Simulation summary

pseudomorphic Os on Cu(110)
functional: rev-vdW-DF2
remark: the same calculation in r2SCAN+rVV10 missed its lab check on wetting; a stack has a lower form in a 2×2 cell
energy per atom to add monolayer 1 from the unstrained bulk metal (negative if it wets): 2.07 eV
energy per atom to add monolayer 2 from the unstrained bulk metal: -0.21 eV
change in surface energy from the first monolayer, against the bulk metal: 3.60 J/m²
binding energy per atom of the first monolayer against free atoms (positive if bound): 6.65 eV
energy per atom to bury the first monolayer under the substrate's top layer: -0.84 eV

the reaction SiH3F* → SiH2F* + H* on Si-terminated NbSi2(10-12)
functional: rev-vdW-DF2
remark: not checked against measurements
reaction energy (each species adsorbed separately): -0.34 eV